compound  system  theory  Zn-O Wiberg bond order (bond to the leaving group)
second transition state in the aqueous cleavage of the Zn-O bond of Zn(OH)(H2O)2-OIn(OH)2(H2O) (a cluster model of an oxide of In, Ga, Zn or Sn, such as IGZO or ITO) by oxalic acid  3 further explicit waters, etchant at 1 mol/L, a path on which the metal first binds the new group; at this point: Zn-O forms  ωB97M-V/SMD//B3LYP-D4  0.16